First-principles data

C10H8Cl2Cu2N2 [P21/c, #14] by r2SCAN+rVV10 -> Cu quadrupolar coupling constant C_Q (absolute value) 33.6 MHz, highest zero-field quadrupole resonance frequency of the Cu nuclei 17.8 MHz, EFG V_zz (Cl) -5.92 ×10²¹ V/m², electric field gradient asymmetry η at the chlorine nucleus 0.32, Cl quadrupolar coupling constant C_Q (absolute value) 11.7 MHz, highest zero-field quadrupole resonance frequency of the Cl nuclei 5.95 MHz
LaRuGa6 [P4/mmm, #123] by r²SCAN -> Ru quadrupolar coupling constant C_Q (absolute value) 22.6 MHz, highest zero-field quadrupole resonance frequency of the Ru nuclei 6.79 MHz
V10Ge6N [P-31m] by r²SCAN -> N quadrupolar coupling constant C_Q (absolute value) 0.218 MHz, highest zero-field quadrupole resonance frequency of the N nuclei 0.163 MHz
ScTaRu2 [P4/mmm] by r²SCAN -> Ta quadrupolar coupling constant C_Q (absolute value) 334 MHz, highest zero-field quadrupole resonance frequency of the Ta nuclei 71.6 MHz, EFG V_zz (Ru) 1.57 ×10²¹ V/m², electric field gradient asymmetry η at the ruthenium nucleus 0.35, Ru quadrupolar coupling constant C_Q (absolute value) 17.5 MHz, highest zero-field quadrupole resonance frequency of the Ru nuclei 5.12 MHz
Mg2HfZr [P4mm] by r²SCAN -> Zr quadrupolar coupling constant C_Q (absolute value) 12.0 MHz, highest zero-field quadrupole resonance frequency of the Zr nuclei 3.61 MHz
SrAu2Zn4 [P42/mnm, #136] by r²SCAN -> Zn quadrupolar coupling constant C_Q (absolute value) 11.8 MHz, highest zero-field quadrupole resonance frequency of the Zn nuclei 3.51 MHz
Bi2MnTiO6 [Pm, #6] by r2SCAN+U -> Ti quadrupolar coupling constant C_Q (absolute value) 4.63 MHz, highest zero-field quadrupole resonance frequency of the Ti nuclei 0.908 MHz
V3Cr2Ru [P4/mmm, #123] by r²SCAN -> Ru quadrupolar coupling constant C_Q (absolute value) 23.3 MHz, highest zero-field quadrupole resonance frequency of the Ru nuclei 6.99 MHz